Compound & Symmetry & Case & Functional & Remark & A$_{iso}$(⁶⁹Ga) [MHz] & Ga-69 dipolar hyperfine constant A$_{dip}$ (A∥ = A$_{iso}$ + 2A_dip) [MHz] \\
\hline
beta-Ga$_2$O$_3$ & C2/m & Mn$_{\mathrm{Ga}}$, charge +1, spin 3/2, on the Ga site with 6 O at a mean 2.00 Å, about Cs symmetry, nucleus: Ga with 6 O at 1.92 to 2.13 Å, 3.06 Å from the atom with the most spin, mean of 2 alike & r2SCAN on HSE06 geometries & the isotropic part lacks core polarization; in a test radical the isotropic part was over 25% off the all-electron value & 20.5 & 1.21 \\
alpha-GaN & - & Ge$_{\mathrm{N}}$, charge 0, spin 1/2, about C1 symmetry, nucleus: Ga with 4 N at 1.93 to 1.95 Å, 5.0 Å from the atom with the most spin & r2SCAN on HSE06 geometries & the isotropic part lacks core polarization; in a test radical the isotropic part was over 25% off the all-electron value & 27.2 & 3.74 \\